Simulation summary

formula  space group  method  remark  E_f [eV per atom]  experimental value
A15 Ti3Pd  -  SCAN+rVV10  -  -0.45  -
Sc4In3N7  Immm, orthorhombic  PET-OMat-S+D3(BJ) (machine-learned potential)  -  -1.13  -
KBC  P6_3/mmc, hexagonal  LAK  -  0.14  -
spinel MgIn2Se4  -  PET-OMat-S (machine-learned potential)  -  -0.71  -
LiScAuIn  F-43m, cubic  LDA  -  -0.73  -
CaMgSi  P6_3mc, hexagonal  optB88-vdW  doubtful: it includes the strain energy of another functional's geometry  -0.42  -
ZnMoO4  C2/c  LDA  doubtful: it includes the strain energy of another functional's geometry  -2.07  ZnMoO4 (P-1): formation enthalpy = -1139.7 kJ/mol
Mo3C2  R-3c, rhombohedral  GGA-PBEsol  -  -0.15  Mo3C2 (phase not stated): formation enthalpy = -64 kJ/mol
InGaNBi  Pmn2_1, orthorhombic  GGA-PBEsol  doubtful: it relaxed to a cell whose proportions differ from the given one's by over 8%  0.17  -
TaNb2TiC4  P3m1, trigonal  BEEF-vdW  -  -0.21  -
Ni5As  Cmmm, orthorhombic  HSE06  doubtful  -0.17  -
Ti2NbC2  C2/c, monoclinic  GGA-PBEsol  -  -0.76  -
Sr2CdS3  Immm, orthorhombic  GGA-PBEsol  -  -1.61  -
Ti2WSi6  C222, orthorhombic  rVV10  doubtful: it includes the strain energy of another functional's geometry  -0.36  -
ordered Ga0.25Al0.75As0.5P0.25Sb0.25  Pm, monoclinic  MACE-MPA-0 (machine-learned potential)  -  -0.37  -
ordered BaS0.2Se0.8  Immm, orthorhombic  r2SCAN+D3(BJ)+SOC  doubtful: it includes the strain energy of another functional's geometry  -2.43  -
HfZr5N6  P-6m2, hexagonal  GGA-PBEsol  -  -1.88  -
ordered Ba1.5Ca0.5BeN2  Amm2, orthorhombic  r²SCAN  -  -0.86  -
ordered Lu3Al0.5Ga0.5N  Fm-3m, cubic  GGA-PBEsol  -  -1.03  -
Ag2La3In  P4/mmm, tetragonal  GGA-PBEsol  -  -0.33  -
InHf4N4  I4/m, tetragonal  HSE06  -  -1.24  -
Cu2ZnGeTe4  I-42m, tetragonal  MS2  doubtful: it includes the strain energy of another functional's geometry  -0.14  -
Nb2Fe3Sn2  R3m, rhombohedral  HSE06  -  0.31  -
ordered K1.5Rb0.5GeAs2  Cm, monoclinic  HSE06  -  -0.46  -